| formula | symmetry | case | theory | result |
|---|---|---|---|---|
| zinc blende titanium(IV) carbide | - | V_Ti (q = 0), 54 atoms/cell | DFT-r2SCAN | largest spin moment on one atom 0.203 μB |
| S4 Se2 Ta1 W2 | Cm, monoclinic | - | LAK | density of states within about 0.4 eV of the Fermi level 0.269 states/eV per atom |